K2Np(PO4)2 (P-3) / HSE06 / calculated band gap: 4.05 eV
CsRb2AsF6 (P21/c, no. 14) / HSE06 / calculated band gap: 5.85 eV
rubidium strontium cadmium fluoride (RbSr2CdF8) (Pmmm, no. 47) / HSE06 / calculated band gap: 2.35 eV
potassium sodium neptunium oxide (K2NaNpO5) (Immm, no. 71) / HSE06 / calculated band gap: 3.06 eV
intermetallic CsAu3Ga2 (Pnma, no. 62) / r2SCAN / calculated band gap: 0.00 eV
potassium ytterbium magnesium phosphide (K2YbMgP2) (P-4m2, no. 115) / HSE06 / calculated band gap: 1.52 eV
C24H16CuF6O4 (P-1, no. 2) / r2SCAN+rVV10 / calculated band gap: 1.78 eV
Bi(CO3)F (P-62m, no. 189) / HSE06 / calculated band gap: 4.89 eV
Fe2P3S (Pm, no. 6) / HSE06 / calculated band gap: 0.00 eV
LiUAsN (P4/nmm, no. 129) / HSE06 / calculated band gap: 0.00 eV
cerium uranium neptunium sulfide (CeU3Np2S6) (C2/m, no. 12) / HSE06 / calculated band gap: 0.00 eV
NiGaTeO6 (P-31c, no. 163) / r2SCAN+U / calculated band gap: 0.24 eV